Simulation summary

compound  symmetry  case  theory  remark  result
NiPdHf₂Si₂  No. 160  -  r2SCAN-L  doubtful  average electron effective mass 0.75 m0
Mo₄WTa₃  No. 123  neutral Ta-on-Mo antisite (TaMo) (8-fold site), supercell size: 32 atoms, reference: pure elements  r2SCAN-L  doubtful: it includes the strain energy of another functional's geometry  E_f 0.50 eV
MgY3Ag4  P4/mmm  -  rev-vdW-DF2  -  D(E) averaged from about 0.4 eV below to about 0.4 eV above EF 0.770 states/eV per atom
Co₄MoNb(10-10) surface  No. 164  8.1 Å slab  r2SCAN  -  calculated bandgap energy 0.00 eV
Cu3PS4  Pmn21  I substituting for S (site 2 of 3), 1 in 16  r2SCAN  -  length of lattice vector a 7.258 Å; lattice parameter b 6.320 Å; c 6.197 Å; mean dopant–neighbour distance over the 4 closest atoms 2.627 Å; lattice volume change on a per-atom basis 3.653 %
ordered GeS₀.₅Te₀.₅(100) surface  No. 11  11.5 Å slab  PBEsol  doubtful: the cells may differ in a second way, such as a distortion that only some of them made, so their differences needn't come from the stated change  calculated minimum direct band gap 0.723 eV
Fe4Co3Pd  I4/mmm  -  PBEsol  -  length of lattice vector a 3.829 Å; c 12.64 Å; crystallographic density Dx 9.082 g/cm³; average nearest-neighbor distance 2.442 Å; minimum nearest-neighbour distance 2.407 Å
Pd₃CoFe₂(110) surface  No. 123  5.6 Å slab  vdW-DF-C09  -  magnetization M 1.55 μ_B/atom
InZnCa  No. 157  Ga at the Zn position (GaZn), 1-in-9 replacement  r2SCAN+rVV10  -  energy of substitution -0.37 eV
Co₆Ir₆Mo₃Nb  No. 44  -  r2SCAN  -  crystallographic density Dx 14.59 g/cm³; average nearest-neighbor distance 2.627 Å; length of lattice vector a 5.382 Å; lattice parameter b 8.567 Å; c 9.321 Å; Mo–neighbour distance averaged over the 12 closest atoms 2.666 Å
Ni₃Ti₃GeSi₂  -  (10-10)-cut slab, thickness t ≈ 10 Å (ordered-cell indices), Sn substitution at the outermost Si sites  HISS  -  D(E) averaged from about 0.2 eV below to about 0.2 eV above EF 0.507 states/eV per atom
AlIn₄PSb₄  No. 44  -  HSE06  -  length of lattice vector a 4.456 Å; lattice parameter b 22.53 Å; c 6.303 Å; crystallographic density Dx 5.270 g/cm³; average nearest-neighbor distance 2.675 Å; minimum nearest-neighbour distance 2.534 Å
WGe₂  No. 139  Re at the W position (ReW), 1-in-9 replacement  HSE06  -  energy of substitution 0.14 eV
La2IrPd  Fm-3m  Ni substituting for Ir, 1 in 8  r2SCAN  -  energy of substitution 1.11 eV
Cu₃Pt₂  No. 123  Fe at the Cu position (FeCu) (site 2 of 4), doped with 16.7% iron  LDA  -  D(E) averaged from about 0.4 eV below to about 0.4 eV above EF 0.673 states/eV per atom; near-EF spin polarization -5.59 %; total magnetic moment per cell 3.494 Bohr magnetons; largest atomic spin magnetic moment 2.889 Bohr magnetons
Pd₉Ti₂Mg  No. 123  neutral Pd-on-Mg antisite (PdMg), supercell size: 48 atoms, reference: pure elements  r2SCAN  doubtful  E_f 1.95 eV